## gas-phase ion-pair formation e⁻ + SnCl3(NHMe) → SnCl3⁻ + NHMe⁺ (rearranged) + e⁻
ωB97M-V//ωB97X-D3(BJ) results
remark: not checked against measurements
minimum energy thermochemically required for the reaction at 0 K: 4.58 eV